V_O–H complex near the a-Hf0.5Zr0.5O2/a-SiO2 interface (0.3 Å into the amorphous Hf0.5Zr0.5O2 from interface 1) was studied in HISS (remark: one site in one model; the passivant doesn't stay bonded at the defect; includes a wider rearrangement of the stack; the same calculation in HSE06 missed its lab check), where its transition level above valence band of amorphous Hf0.5Zr0.5O2 (+3/+1) equals 3.14 eV.